DFT results

* wurtzite CdS in P63mc, interstitial Al: r²SCAN+rVV10 with HSE06 band edges (remark: a lower state may be missing; the guest may have taken a host atom's site; an unsure finite-size correction; a charge may not be stable) triple donor level (3+/2+) above Ev 1.47 eV, triple donor level (3+/2+) below Ec 0.76 eV
* ferroelectric LiNbO3 in R3c, Ga on Nb's site: HSE06 (remark: the host's gap is unsure) triple donor level (3+/2+) above Ev 1.42 eV, triple donor level (3+/2+) below Ec 3.81 eV, transition level (2+/2−) above Ev 1.70 eV, transition level (2+/2−) below Ec 3.53 eV
* diamond cubic elemental silicon, interstitial rhenium (Reᵢ), lowest-energy configuration for each charge state: HSE06 acceptor level (0/−) above Ev 1.08 eV, pressure dependence of the (0/-1) level above EV, d(ET − EV)/dP -12 meV/GPa, shift per unit pressure of the (0/-1) trap depth measured from the conduction band edge, EC − ET -6 meV/GPa [observed: Si (Fd-3m): defect level below the conduction band = 0.07 eV (for Re, acceptor, interstitial, DLTS)]
* 3R-molybdenum(IV) sulfide in R3m, rhenium incorporated on the molybdenum sublattice (Re_Mo): r²SCAN+rVV10 with HSE06 band edges (remark: spin-orbit coupling matters here, and is left out; less sure for a partly filled d or f shell) donor level (+/0) above Ev 1.20 eV, donor level (+/0) below Ec 0.23 eV